| formula | symmetry | theory | calculated band gap [eV] |
|---|---|---|---|
| MoCuNi₂ | I4̄m2, No. 119 | r²SCAN+rVV10 | 0.0 |